DFT results

A Br-on-Te substitution in La3Te2S (space group P-3m1, trigonal) (1 in 8) was studied in BEEF-vdW (remark: doubtful: it includes the strain energy of another functional's geometry), where its substitution energy E_sub equals 0.28 eV.

Within DFT-PBEsol, a Mg-on-Zn substitution (5-fold site) in Zn8Cu3Ca3 (space group C2/m, monoclinic) (1 in 16) is found to have a substitution energy E_sub of 0.39 eV.

Within hybrid DFT (HSE06), HgAg2GeSe4(100) (space group I-42m, tetragonal) (8.8 Å film) is found to have a theoretical smallest direct gap of 1.098 eV.

Within DFT (r2SCAN), SnNiCaGe2 (space group Fmm2, orthorhombic) is found to have a mean atomic volume of 20.0 A^3/atom.